Calculated properties

Q: What does LDA give for perovskite BaTiO3 with 1 Ba replaced by Sr and 1 Ti by Zr in a supercell of 8 formula units (single stress-free SQS, space group R3m, pseudocubic axes a ≤ b ≤ c, single-domain response at 0 K and constant strain) (remark: the same calculation in r2SCAN+rVV10 missed its lab check; the cell is polar, so this may be a frozen ferroelectric's response)?
A: The mean static permittivity is 60.0, the static permittivity along a is 60.0, the static permittivity along b is 60.0 and the static permittivity along c is 60.0.

Q: What does LC-ωPBE-D3(BJ)/SMD//B3LYP-D4 give for the aqueous cleavage of the Si-O bond of Si(OSiH3)F2-OSiH3 (a cluster model of SiO2) by H3PO4 with H3O⁺ (3 further explicit waters, etchant at 1 mol/L, its parts already together, associative path) (remark: this method missed its lab check)?
A: The Gibbs energy of the reactant complex relative to the separated reactants (25 °C) is 32.0 kJ/mol, the Gibbs energy of the first transition state relative to the separated reactants (Si-O forms, 25 °C) is 62.7 kJ/mol, the Gibbs energy of the second intermediate relative to the separated reactants (adduct, 25 °C) is 50.8 kJ/mol, the Gibbs energy of the third intermediate relative to the separated reactants (adduct, 25 °C) is 62.7 kJ/mol and the Gibbs energy of the third transition state relative to the separated reactants (Si-O breaks, 25 °C) is 70.7 kJ/mol.

Q: What does r²SCAN+rVV10 give for the etch step *TiCl2 + HCl(g) → *TiCl2-Cl + H (on 1 O), where Cl is shared with Ti (HCl splitting its H-Cl bond) on rutile TiO2(110) after chlorination to a terminal Cl density of 2.6/nm² and a bridging Cl density of 2.6/nm² (site with four Ti–O bonds (1.83, 1.84, 1.96, 2.01 Å) and two Ti–Cl bonds (2.47, 2.50 Å) on one Ti in the starting structure, 1.15 nm² per cell) (remark: includes the strain of a crowded layer; sensitive to the slab's thickness; the saddle covers only a later part of the step)?
A: The Bader charge of the reacting Ti atom at the transition state is 2.26 e, the Bader charge of the reacting O atom at the transition state is -1.25 e, the Bader charge of the reacting Cl atom at the transition state is -0.43 e and the Bader charge of the reacting H atom at the transition state is 0.43 e.

Q: What does PBEsol give for the band of the antisymmetric deformation of SiH3 bonded to O (the lower in wavenumber of 2 such; one mode per cell) at the reacting site after the step O-H* + SiH3(NiPr2) → O-SiH3* + HNiPr2 on a-InGaZnO4 with 6.9 surface OH sites per nm² (slab model with a cell area of 1.2 nm²) (remark: such values missed their lab check in r2SCAN+rVV10; one small patch, and a learned potential made the glass; the product may have lower forms)?
A: The harmonic wavenumber is 883 cm-1.

Q: What does LAK on r²SCAN geometries give for a Ga atom (bonded to 4 O; 3.55 Å from the defect) at interstitial H (charge -1; as a hydroxyl; nearest metals In at 2.7 Å, In at 2.7 Å, In at 2.7 Å, In at 2.8 Å and Ga at 3.1 Å) in amorphous In-Ga-Zn oxide (In:Ga:Zn = 3:1:1) (remark: such values missed their lab check; a learned potential made the glass; metals trap two of the electrons, and in HSE06 such forms are almost never as stable as charge +1; includes a lasting rearrangement of the glass; the sign means little, as η is near 1)?
A: The quadrupole coupling C_Q of ⁷¹Ga is 11.4 MHz.

Task: estimate the HSE06 result for the arsenic–beryllium complex (As_B–Be_B) in cubic boron arsenide (F-43m, no. 216) (ground-state configuration in each charge state) (remark: not checked against measurements).
Answer: transition level above the valence band top at a hydrostatic volume change of -1.5% (0/-1) 1.629 eV, transition level above the valence band top at a hydrostatic volume change of +1.5% (0/-1) 1.621 eV, transition level above the valence band top at -2% biaxial strain in the (001) plane in the most favourable orientation (0/-1) 1.483 eV, transition level above the valence band top at +2% biaxial strain in the (001) plane in the most favourable orientation (0/-1) 1.377 eV, transition level above the valence band top at -1% strain under uniaxial stress along [110] in the most favourable orientation (0/-1) 1.539 eV and transition level above the valence band top at +1% strain under uniaxial stress along [110] in the most favourable orientation (0/-1) 1.538 eV

Q: What does LDA give for zb-GaN:Sr,Sn with Sr on 16.7% and Sn on 16.7% of cation sites (zero stress, one Ga32Sr8Sn8N48 special quasirandom structure (SQS)) (remark: not checked against measurements)?
A: The energy relative to the wurtzite phase is 27.6 meV per formula unit.

Q: What does rev-vdW-DF2 give for SiH2CH3 adsorbed on a silicon-terminated NiSi2(111) slab precovered with 9.5 chlorine atoms per nm² (periodic surface cell of 1.15 square nanometres) (remark: the surface itself rearranges; the layer rearranges into a higher form than its reference, and a lower one may exist)?
A: The net Bader charge on the adsorbate is 0.29 e, the work function change on adsorption is -0.38 eV and the highest harmonic wavenumber of the adsorbate is 3070 cm-1.